First-principles data

[r²SCAN] Li2MnTe2 (R3m, no. 160): atomic volume = 27.1 A^3/atom
[r²SCAN] Mg2IrCu3(10-11) (R-3m, no. 166) (remark: on (10−11), next to Cu and Mg): E_ads(dissociated CH4, adjacent fragments, r2SCAN) = 0.22 eV
[r2SCAN+U] La16Ni7CoO32 (P2/m, no. 10): rigidity modulus = 53 GPa, elastic modulus = 140 GPa
[r²SCAN] ScTa2N3 (P63/mmc, no. 194): ΔEf = -1.69 eV per atom
[r²SCAN] Ru2GaAlGe (I4mm, no. 107): mass density = 8.96 g cm⁻³, signed distance to the hull of all other phases (positive above) = 32 meV per atom, cohesive energy (E_coh) = 5.06 eV per atom, electronic density of states at the Fermi level N(EF) = 0.10 per eV per atom
[r2SCAN+U] Al7VO12 (R3, no. 146): largest local moment = 1.52 μ_B, volume magnetization μ0M = 0.00 T, energy by which FM order is favored over the best competing order = -2 meV per magnetic atom
[r2SCAN+rVV10] KLa2Te3(10-11) (P-3m1, no. 164): surface energy = 0.57 J m⁻²
[r²SCAN] BeGaAsTe(103) (I212121, no. 24): surface energy = 0.68 J m⁻²
[HSE06] NaLiBiSbSe4 (P2/m): theoretical band-gap energy = 1.35 eV
[r²SCAN] Be2WMoN4 (Pmn21): rigidity modulus = 190 GPa, elastic modulus = 470 GPa
[r²SCAN] chalcopyrite zinc germanium phosphide (I-42d, no. 122): ΔEf = -0.29 eV per atom; vs measured: formation enthalpy -96.7 kJ/mol
[r²SCAN] Mg3Zn5Pt4O16(100) (P2, no. 3): surface energy = 2.04 J m⁻²
[r²SCAN] Tl2Sc4N3 (P-3m1, no. 164): ΔEf = -1.47 eV per atom
[r²SCAN] dolomite-type MgSn(BO3)2: rigidity modulus = 91 GPa, elastic modulus = 228 GPa
[HSE06] InAlF4 (P4/mbm, no. 127): theoretical Eg (direct) = 4.13 eV, theoretical E_gap with SO coupling = 3.74 eV, mass density = 4.25 g cm⁻³, signed distance to the hull of all other phases (positive above) = 44 meV per atom
[r2SCANh] Ba23SnMo8O48 (P1, no. 1): net magnetization = 0.00 Bohr magnetons per atom